First-principles data

formula, symmetry, functional, electron density of states mass [m_e], effective density of conduction states at 300 K [per cm³], distance to the next conduction band [eV], hole density of states mass [m_e], effective density of valence states at 300 K [per cm³], distance to the next valence band [eV]
orthorhombic Ba3Sc(CO3)F7, Cmcm, DFT (r2SCAN), 17, 1.8e+21, 0.00, 18, 1.9e+21, 0.00